Calculated properties

Calculations on a surface Ru atom (bonded to H and 9 Ru; level with the adsorbate-free surface's top heavy atom; one of 2 alike) beside the adsorbed product of the step Cu(acac)2 → Cu(acac)* + acac* on bare Ru(0001) (coverage 0.99 per nm²) with r2SCAN ΔSCF on r2SCAN+rVV10 geometries (remark: its lab check passed, but had no case like this; the product may have lower forms) yield an EB(Ru 3d5/2) (EF = 0, calibrated to one experimental line) of 279.65 eV, a ruthenium 3d5/2 core-electron binding energy shift (ΔCEBE) from the same level in the substrate of -0.35 eV, a ΔBE_initial(Ru 3d5/2) vs. substrate peak of -0.29 eV and a Ru 3d5/2 final-state shift vs. the substrate line of -0.06 eV.